r2SCAN meta-GGA run on orthorhombic AgSe2O5 (space group Pbcn) finished: ΔE to next VB (same spin) = 0.00 eV
r2SCAN shifted to the HSE06 gap run on Bi6MgO4(PO4)4 (space group P-1) finished: zero-frequency electronic refractive index = 2.02, electronic dielectric constant = 4.08, refractive index at a wavelength of 589 nm = 2.06, long-wavelength refractive-index anisotropy = 0.050, optical birefringence at 589 nm = 0.056, Vd = 32
r2SCAN+U run on tetragonal rubidium potassium chromium fluoride Rb2KCrF6 (space group I4/m) finished: mn* parallel to the (001) plane = 18 m₀, electron effective mass along the c axis = 4.0 m₀
r2SCAN meta-GGA run on hexagonal lanthanum vanadium silicide LaVSi3 (space group P63/mmc) finished: PDOS(EF) of lanthanum 5d orbitals per eV per atom of La = 0.076, PDOS(EF) of lanthanum 4f orbitals per eV per atom of La = 0.028, PDOS(EF) of vanadium 3d orbitals per eV per atom of V = 0.42, PDOS(EF) of silicon 3p orbitals per eV per atom of Si = 0.062
r2SCAN meta-GGA run on orthorhombic hafnium gold carbide Hf4AuC2 (space group Cmcm) finished: unscreened plasma frequency = 3.31 eV, rms electron group velocity at EF = 4.25 ×10⁵ m/s, product of electrical resistivity ρ and carrier mean free path λ = 20.4 ×10⁻¹⁶ Ω m², lowest plasma frequency ωp = 2.29 eV, Drude plasma energy (maximum over directions) = 4.56 eV, ρλ product along the best axis = 11.3 ×10⁻¹⁶ Ω m²
r2SCAN shifted to the HSE06 gap run on monoclinic lanthanum yttrium scandium sulfide La2YScS6 (space group P21/c) finished: zero-frequency electronic refractive index = 2.49, electronic dielectric constant = 6.20, refractive index at a wavelength of 589 nm = 2.64, long-wavelength refractive-index anisotropy = 0.058, optical birefringence at 589 nm = 0.073, Vd = 12
r2SCAN+U run on orthorhombic barium plutonium oxide BaPuO3 (space group Pnma) finished: electric field gradient Vzz at Ba = -7.11 ×10²¹ V/m², Ba quadrupolar asymmetry parameter ηQ = 0.46, unsigned quadrupole coupling constant (QCC) of Ba = 40.6 MHz, maximum barium nuclear quadrupole resonance (NQR) frequency = 21.0 MHz
r2SCAN+rVV10 run on rhombohedral strontium lanthanum selenide SrLaSe2 (space group R-3m) finished: reflectance at 450 nm = 10 %, reflectance at 550 nm = 11 %, reflectance at 633 nm = 17 %, reflectance at 650 nm = 18 %
r2SCAN+rVV10 run on 1T-ZrTe2 finished: width of the photon-energy range with hyperbolic dispersion = 0.01 eV, mean imaginary dielectric constant ε₂ due to interband transitions at wavelengths of 800 to 2500 nm = 15
r2SCAN meta-GGA run on ScZr3Co8 (space group R3m) finished: magnetic moment at the Sc site = -0.35 μB
r2SCAN+rVV10 shifted to the HSE06 gap run on CuAsS2 (space group Pnma) finished: theoretical absorption onset energy minus bandgap = 0.04 eV, direct absorption onset at α = 10 μm⁻¹ = 2.27 eV, linear absorption coefficient (direct transitions, 589 nm) = 7.5 per μm, η_max of an ideal 0.5 μm thick solar cell (direct transitions only) = 31.3 %
r2SCAN meta-GGA run on orthorhombic Y-Pd-In compound Y12Pd5In (space group Immm) (remark: metallic, and in good metals electrons carry most of the heat) finished: Pugh ratio (K/G) = 2.33, longitudinal sound velocity vL = 4.04 km s⁻¹, transverse sound velocity = 2.11 km s⁻¹, average elastic wave velocity vm = 2.36 km s⁻¹, characteristic Debye temperature Θ = 236 K, κ_min = 0.52 W/m-K
r2SCAN+rVV10 shifted to the HSE06 gap run on rhombohedral sodium silver bromide Na4AgBr5 (space group R-3m) finished: direct absorption onset at α = 1 μm⁻¹ = 5.07 eV, theoretical absorption onset energy minus bandgap = 1.04 eV, direct absorption onset at α = 10 μm⁻¹ = 5.42 eV, linear absorption coefficient (direct transitions, 589 nm) = 0.00 per μm, η_max of an ideal 0.5 μm thick solar cell (direct transitions only) = 0.0 %
r2SCAN meta-GGA run on orthorhombic magnesium zirconium oxide MgZr3O (space group Cmcm) (remark: metallic, and in good metals electrons carry most of the heat) finished: Pugh ratio (K/G) = 1.61, longitudinal sound velocity vL = 5.95 km s⁻¹, transverse sound velocity = 3.47 km s⁻¹, average elastic wave velocity vm = 3.85 km s⁻¹, characteristic Debye temperature Θ = 433 K, κ_min = 1.0 W/m-K
r2SCAN meta-GGA run on orthorhombic calcium yttrium sulfide Ca3YS4 (space group Cmmm) finished: mean Bader basin volume V_Bader of Ca = 13.2 Å³, mean Bader basin volume V_Bader of Y = 15.3 Å³, mean Bader basin volume V_Bader of S = 31.0 Å³
r2SCAN meta-GGA run on triclinic Ti-Ta-Nb compound Ti2TaNb3 (space group P-1) finished: elastic constant C11 = 212 GPa, elastic constant C12 = 125 GPa, elastic constant C13 = 133 GPa, elastic constant C22 = 211 GPa, elastic constant C23 = 127 GPa, elastic constant C33 = 206 GPa